barium yttrium telluride (Ba3Y4Te8) (C2/m, No. 12) / r2SCAN+rVV10 / states at the Fermi level per eV per atom of its element (Ba 5d): 0.30 / states at the Fermi level per eV per atom of its element (Y 4d): 0.80 / states at the Fermi level per eV per atom of its element (Te 5s): 0.003 / states at the Fermi level per eV per atom of its element (Te 5p): 0.046